Simulation summary

Calculations on L12 Ni3Pt with r²SCAN yield a largest atomic moment of 0.90 μB, a magnetisation of 0.70 T, a size of the spin polarisation at Fermi level of 76 % and a lead of parallel spins over the best other order of 82 meV per magnetic atom. Measurements on it find a saturation moment per atom of 0.38 μB (Cu3Au type (L1_2), ordered, annealed, ordered; extrapolated to 0 K).
Calculations on the intermetallic Y5Ru2Bi (0 0 1) surface in No. 140 (another cut) with r2SCAN+rVV10 yield a surface energy of 0.8 J/m².
Calculations on the copper titanium oxide Cu12Ti5O16 in No. 197 with HSE06 yield a magnetic moment of 0.0 μB per atom.
With r²SCAN, we obtain for the intermetallic TaPt2 (1 0 1) surface in No. 71 a work function of 5.0 eV.
With r²SCAN, we obtain for RbTe2O6 in No. 12 a formation energy of -1.3 eV per atom.
With r2SCAN+rVV10, we obtain for Na6WNiAs4 in I222 a magnetic moment of 0.0 μB per atom.
With G0W0 from r2SCAN, we obtain for KSbO2 in Pbcm (gap: G0W0) a calculated least direct gap by G0W0, before the exciton of 4.69 eV.
With r²SCAN, we obtain for the intermetallic MgZrRhGa (3 3 1) surface in No. 216 (remark: may be polar) a surface energy of 1.6 J/m².
Calculations on hexagonal molybdenum ditelluride with r²SCAN yield a density of 7.20 g/cm³, an energy above competing phases of -68 meV/atom and a cohesive energy of 3.69 eV/atom. When it is measured, the density is 7.78 g/cm³ (hexagonal, powder, theoretical density from lattice constants) and the cohesive energy is 4.05 eV per atom (heats of formation).
Calculations on Mg2Hg in P6222 with r²SCAN yield a ratio of the second-greatest to the greatest of the three principal plasma energies of 1, a share of sunlight that a flat surface absorbs of 16 %, a transmittance of daylight through a film 10 nm thick of 18 %, a plasmonic quality −ε1/ε2 at 300 nm of 3.36, a reflectance at 300 nm of 83 % and a contrast of the reflectance between polarisations at 300 nm of 1 points.
Calculations on Mg(XeF2)2(AsF6)2 in No. 55 with r2SCAN+rVV10 yield a bulk modulus of 16 GPa.
With r²SCAN, we obtain for intermetallic LiTiPtIn in No. 216 a volume of 16 Å³ per atom.